IGZO (InGaZnO4) in P2/m, no. 10, V_{Ga}-H_{i} pair, S = 1/2 center in charge state -1, symmetry close to C1, host with ordered rows of Ga and Zn | PBEsol on HSE06 geometries (remark: this charge is never the stable one) | net spin on all the Ga atoms -0.01 electrons | net spin on all the H atoms 0.00 electrons | net spin on all the In atoms 0.00 electrons | net spin on all the O atoms 0.91 electrons | net spin on all the Zn atoms 0.10 electrons
Si vacancy near the interface of SiO2 on Si(001) under 1.5% biaxial compression, d = 7.7 Å into Si from interface 1, 4 bonded Si neighbours | DFT-HSE06 (remark: one site in one model; this method missed its lab check) | transition level above valence band of Si (0/-1) 0.58 eV | transition level below conduction band of Si (0/-1) 0.37 eV | transition level above valence band of amorphous SiO2 (0/-1) 4.10 eV | transition level below conduction band of amorphous SiO2 (0/-1) 3.37 eV | transition level above valence band of Si (-1/-2) 0.82 eV | transition level below conduction band of Si (-1/-2) 0.13 eV
Si3N4 in non-crystalline form, one He atom, guest stationary in the most stable position of one cell, its centre 2.7 Å from the nearest atom of the empty glass, nearest guest–host pair He–N at 2.72 Å | r2SCAN+rVV10 (remark: a learned potential made the glass) | harmonic wavenumber of the guest with the glass held still (highest mode) 290 cm-1 | harmonic wavenumber of the guest with the glass held still (2nd highest mode) 220 cm-1 | harmonic wavenumber of the guest with the glass held still (3rd highest mode) 210 cm-1
isolated neutral S–Sc atom pair, state: lowest found, energy reference: free atoms | scalar-relativistic PBE0 (remark: not checked against measurements) | interaction energy (0.45 Å apart) 1017.4 eV | interaction energy (0.5 Å apart) 765.0 eV | interaction energy (0.6 Å apart) 462.9 eV | interaction energy (0.7 Å apart) 299.8 eV | interaction energy (0.8 Å apart) 193.1 eV | interaction energy (0.9 Å apart) 120.1 eV
coincidence interface of RuAl(110) with Ti-terminated TiN(111), 13:21 surface unit cells, twist angle 11.3°, in-plane strain in TiN of 1.7% and -1.2% | DFT-r2SCAN (remark: not checked against measurements; an idealized interface) | work of cleaving inside the RuAl, leaving its interfacial layer attached 4.18 J/m²
reaction of Si(NHSiH3)(OH)2-NHSiH3 (SiN cluster model) with liquid water to break the Si-N bond, neat H₂O, associative path, 3 added explicit H₂O | ωB97M-V/SMD//B3LYP-D4 (remark: this method missed its lab check; ωB97M-V's Si-N barriers are far below those from measured etch rates) | Gibbs energy barrier at 25 °C (largest rise from the reactants or any minimum reached first) 93.8 kJ/mol | log10 of the Eyring rate per bond in s⁻¹ (25 °C, in pure water) -3.6
polar orthorhombic (Pca21) HfO2 with Gd on 12.5% of the cation sites, Ge on 6.25% of the cation sites and compensating vacancies on 3.12% of the O sites, stress-free, one quasi-random Hf26Gd4Ge2O62 cell, single domain, axis 1 the long one and 3 along the polarization as counted from fluorite | DFT-PBEsol (remark: not checked against measurements) | elastic constant C11 317 GPa | elastic constant C22 343 GPa | elastic constant C33 347 GPa | elastic constant C23 116 GPa | elastic constant C13 106 GPa | elastic constant C12 131 GPa
gaseous CHI, name: iodomethylene | ωB97M-V//ωB97X-D3(BJ) (remark: not checked against measurements) | anion vertical detachment energy 1.87 eV
stepped Rh(211) with one Rh atom at a depth of 4.5 Å replaced by Al | rev-vdW-DF2 | height of Al above the clean surface's top atoms -4.55 Å | displacement of Al from the lattice site 0.01 Å | distance from Al to the nearest Rh 2.66 Å | Bader charge of Al 1.95 e | largest displacement of a host atom 0.02 Å
fourth transition state in the aqueous cleavage of the Si-N bond of SiF3-NHSiH3 (a cluster model of silicon nitride) by F⁻, 3 further explicit waters, etchant at 1 mol/L, associative path; at this point: Si-N breaks | ωB97M-V/SMD//B3LYP-D4 | Si-N Wiberg bond order (bond to the leaving group) 0.04 | intrinsic atomic orbital charge on the central Si 2.04 e | intrinsic atomic orbital charge on the leaving N -1.02 e
one V atom on a free-standing octahedral (1T) SnS2 monolayer missing one S atom from the upper face and a nearest S atom from the lower face | r2SCAN+rVV10 (remark: not checked against measurements; may not be converged; assumes that the spin changes freely; a lower state that displaces an atom of the sheet isn't counted) | barrier to pass through the sheet from its deepest site 1.55 eV
gas-phase dissociative ionization e⁻ + SeCl(NEtMe) → SeCl⁺ + NEtMe + 2 e⁻ | B2GP-PLYP-D3(BJ)//ωB97X-D3(BJ) (remark: not checked against measurements) | thermochemical threshold energy at 0 K 11.62 eV
clean Si(001)-2×1 at an in-plane strain of +1.5%, reaction SiH2Cl2(g) → SiHCl2* + H* (dissociative adsorption) at the two atoms of one dimer (bare Si and bare Si), slab model with a 2.44 nm² lateral cell | HSE06-D3(BJ)//r2SCAN+rVV10 (remark: r2SCAN+rVV10 missed its lab check on barriers) | activation barrier (from the adsorbed state) 0.12 eV | transition-state energy (relative to the separated reactants) -0.40 eV | reverse barrier 2.12 eV | overall barrier (largest rise from any state to a later one) 0.12 eV
wurtzite AlN with 16.7% Lu on the cation sublattice, (0001) film, equibiaxial strain 0%, one SQS realization, cell contents Al40Lu8N48 | DFT (LDA) (remark: the same calculation in r2SCAN+rVV10 missed its lab check) | optical permittivity perpendicular to c 4.97 | optical permittivity along c 5.18
free-standing HfO2 slab (parent phase: polar orthorhombic Pca21, orientation: (111), cation layers: 4), c as the polar axis, unpassivated | one-shot HSE06 on r2SCAN+rVV10 orbitals and geometries (remark: this method missed its lab check; the k-mesh can miss a band edge) | ionisation energy (from the bulk band edge, polarization's positive face) 7.27 eV | ionisation energy (from the bulk band edge, polarization's negative face) 9.03 eV
α-cristobalite SiO2(101) surface with 4.9 single silanol groups per nm², surface O atom (bonded to H and Si, and to Al of the adsorbate; donating an H bond to O; 0.1 Å below the adsorbate-free surface's top heavy atom) beside the adsorbed product of the step Al-O-H* + Hf(NMe2)4 → Al-O-Hf(NMe2)3* + HNMe2 (earlier: AlMe3 monomer binds at O-H and loses Me as CH4, then H2O replaces the grafted group's Me with OH, releasing CH4 (twice)), coverage 0.61 × 10¹⁴ cm⁻² | r2SCAN on r2SCAN+rVV10 geometries (remark: the product may have lower forms) | Bader charge of O (ground state) -1.54 e | Bader charge of O (with the core hole, counting its charge) -0.94 e
dissociative electron capture by gaseous FeCl2(CO)3 to form the FeCl2(CO)2⁻ anion and neutral CO | ωB97M-V//ωB97X-D3(BJ) (remark: not checked against measurements; a ground state's spin is unsure) | thermochemical threshold energy at 0 K -2.19 eV
hexagonal La2O3 in P-3m1, interstitial H next to interstitial H, charge +2, at a 4-fold site of O, C1 but nearly Cs symmetry, local vibrational mode: the 5th highest of 6, shared by the defect's H and H | DFT-r2SCAN | harmonic wavenumber 991 cm-1 | harmonic wavenumber (D in place of H at both of the defect's H) 714 cm-1
Al(acac)Cl* + Cl* formation from Al(acac)Cl2* at the Al/Co-terminated (110) facet of CoAl, acac: acetylacetonate | harmonic transition-state theory on RPBE//rev-vdW-DF2 (remark: the saddle has no imaginary mode on a rigid slab; the reactant is unbound in this method, so this means little) | log10 of the forward rate constant in s⁻¹ (200 °C) 8.6 | log10 of the forward rate constant in s⁻¹ (300 °C) 9.3 | log10 of the forward rate constant in s⁻¹ (400 °C) 9.7
O interstitial in 2:1:2 (In:Ga:Zn) amorphous In-Ga-Zn oxide, site geometry at q = 0: peroxide, O(1)–Zn 1.99, 1.99 Å, O(2)–Zn 1.96 Å, O(2)–In 2.24 Å | DD-PBE0 (remark: a learned potential made the glass; not checked against measurements, and a related check on crystals missed; a single hole may be bound too weakly; one site in one model; a lower form of another sort isn't counted) | transition level below conduction band (0/-1) 0.26 eV | transition level below conduction band (-1/-2) 1.56 eV | transition level above valence band (0/-1) 2.96 eV | transition level above valence band (-1/-2) 1.66 eV
CH3C on Si-terminated HfSi(210) (b < c < a setting) | optB88-vdW//rev-vdW-DF2 (remark: the same calculation in rev-vdW-DF2 missed its lab check) | formation energy (against CH4(g) and H2(g)) 1.62 eV
Nb(OH)⁻(g) → Nb(g) + OH⁻(g) | ωB97M-V//ωB97X-D3(BJ) (remark: not checked against measurements) | dissociation energy at 0 K 3.74 eV
a Si vacancy near the interface of HfO2 on Si(001), 3.1 Å into the Si from interface 1, the upper (001) face of Si against HfO2, at a site bonded to 4 Si | DFT-HSE06 (remark: one site in one model; includes a wider rearrangement of the stack; the carrier is trapped on other atoms nearby; not converged with the cell's size; this method missed its lab check; includes rebonding) | vertical level above valence band of Si (charge +1 to +2) -0.02 eV | relaxation energy after the vertical transition (charge +1 to +2) 0.73 eV | mass-weighted displacement ΔQ between the charge states (+2/+1) 4.9 amu^½ Å
appearance of O⁺ from gaseous SbOF3 under electron impact (co-products: SbF3 + 2 e⁻) | PBE0-D3(BJ)//ωB97X-D3(BJ) (remark: not checked against measurements) | thermochemical threshold energy at 0 K 15.62 eV
an adlayer of atomic N on Al-terminated θ-CuAl2(001), 1.46 nm² cell | optB88-vdW//rev-vdW-DF2 (remark: not checked against measurements) | mean formation energy per adsorbate (0.7 per nm², against N2(g)) -1.63 eV
copper (Cu) in Fm-3m, no. 225, cleavage fracture along a (111) sheet of B_i defects, B areal density 4.52 nm⁻², i.e. 1 per 4 in-plane primitive cells, uncharged cell, interlayer spacing 2.06 Å at the cut | DFT-r2SCAN | traction (at a rigid opening of 0.25 Å) 18.3 GPa | traction (at a rigid opening of 0.45 Å) 23.5 GPa | traction (at a rigid opening of 0.58 Å) 24.2 GPa | traction (at a rigid opening of 0.65 Å) 24.0 GPa | traction (at a rigid opening of 0.9 Å) 21.4 GPa | traction (at a rigid opening of 1.4 Å) 13.3 GPa
dissociation of adsorbed CH3CH(CH3)OH into adsorbed CH3C(CH3)OH and H on Ru(0001) at an EtCp precoverage of 1.9 nm⁻², slab area 1.59 × 10⁻¹⁴ cm² per cell | harmonic transition-state theory on rev-vdW-DF2 (remark: this method missed its lab check on clean surfaces' barriers; may be too fast, as any rise to the separated fragments isn't counted) | log10 of the forward rate constant in s⁻¹ (200 °C) 2.4 | log10 of the forward rate constant in s⁻¹ (300 °C) 4.1 | log10 of the forward rate constant in s⁻¹ (400 °C) 5.3
dititanium nitride (Ti2N) in P42/mnm, no. 136, V_{N}^{×} defect, referenced to elemental N | PBEsol on rescaled r2SCAN geometries (remark: not checked against measurements) | defect formation energy 4.7 eV
non-crystalline In-Zn oxide of metal composition In:Zn = 1:1, Zn atom (bonded to 4 O; 3.21 Å from the defect) at interstitial H (charge -1; as H on metal; nearest metals Zn at 1.6 Å, Zn at 1.8 Å, In at 2.6 Å, In at 2.8 Å and Zn at 3.2 Å) | DFT-r2SCAN (remark: not checked against measurements; a learned potential made the glass; usually not the lowest form at this charge; includes a lasting rearrangement of the glass; without the cell's charged background, about 0.2 eV higher per unit of positive charge; with the core hole its sign may differ) | initial-state Zn 1s binding-energy shift (relative to its element's mean in the defect-free film) 0.04 eV | initial-state Zn 1s binding-energy shift (relative to the same atom without the defect) 0.15 eV
wurtzite ZnO alloyed with Li and Al at 8.33% and 8.33% of the cation sites, respectively, σ = 0, single SQS configuration, Zn40Li4Al4O48 | DFT-r2SCAN (remark: not checked against measurements) | static permittivity perpendicular to c (at fixed strain) 8.70 | static permittivity along c (at fixed strain) 9.88
an isolated pair of neutral Ne and Ga atoms, lowest electronic state found, relative to the separate atoms | scalar-relativistic LDA (remark: not checked against measurements) | interaction energy (1 Å apart) 47.23 eV | interaction energy (1.1 Å apart) 28.49 eV | interaction energy (1.2 Å apart) 17.45 eV | interaction energy (1.3 Å apart) 10.89 eV | interaction energy (1.4 Å apart) 6.929 eV | interaction energy (1.5 Å apart) 4.485 eV
the Σ9 (111)/(-1-15)[1-10] asymmetric tilt grain boundary in rock-salt MgO | DFT-r2SCAN (remark: not checked against measurements) | work of separation to the crystal's plain, relaxed faces 5.91 J/m² | work of cleaving the perfect crystal on the boundary's planes 8.32 J/m²